Computed values

crystal & space group & case & method & result \\
\hline
cubic V-Tc compound VTc & No. 221 & compare: elements & BEEF-vdW & formation energy in BEEF-vdW -0.371 eV per atom; spread of the formation energy over BEEF-vdW's ensemble 0.017 eV per atom \\
orthorhombic Ti₅C₂S & No. 63 & compare: mixture & BEEF-vdW & formation energy in BEEF-vdW -0.870 eV per atom; spread of the formation energy over BEEF-vdW's ensemble 0.142 eV per atom; spread of the energy above the mixture of its competing phases 5 meV per atom; share of the ensemble in which it lies below the mixture of its competing phases 44 % \\
trigonal magnesium boride Mg₅B₄ & No. 164 & compare: mixture & BEEF-vdW & formation energy in BEEF-vdW -0.067 eV per atom; spread of the formation energy over BEEF-vdW's ensemble 0.074 eV per atom; spread of the energy above the mixture of its competing phases 5 meV per atom; share of the ensemble in which it lies below the mixture of its competing phases 0.00 % \\
orthorhombic Ca-Cr-Sn compound CaCr₆Sn & No. 63 & compare: mixture & BEEF-vdW & formation energy in BEEF-vdW -0.001 eV per atom; spread of the formation energy over BEEF-vdW's ensemble 0.096 eV per atom; spread of the energy above the mixture of its competing phases 76 meV per atom; share of the ensemble in which it lies below the mixture of its competing phases 2 % \\
rhombohedral Sc-Mg-Ni compound ScMgNi₅ & No. 160 & compare: mixture & BEEF-vdW & formation energy in BEEF-vdW -0.345 eV per atom; spread of the formation energy over BEEF-vdW's ensemble 0.074 eV per atom; spread of the energy above the mixture of its competing phases 10 meV per atom; share of the ensemble in which it lies below the mixture of its competing phases 15 % \\
orthorhombic scandium nickel silicide ScNi₄Si₃ & No. 59 & compare: mixture & BEEF-vdW & formation energy in BEEF-vdW -0.672 eV per atom; spread of the formation energy over BEEF-vdW's ensemble 0.119 eV per atom; spread of the energy above the mixture of its competing phases 19 meV per atom; share of the ensemble in which it lies below the mixture of its competing phases 45 % \\
ZnGa2SiS6 & Fdd2 & compare: mixture & BEEF-vdW & formation energy in BEEF-vdW -0.712 eV per atom; spread of the formation energy over BEEF-vdW's ensemble 0.061 eV per atom; spread of the energy above the mixture of its competing phases 9 meV per atom; share of the ensemble in which it lies below the mixture of its competing phases 0.00 % \\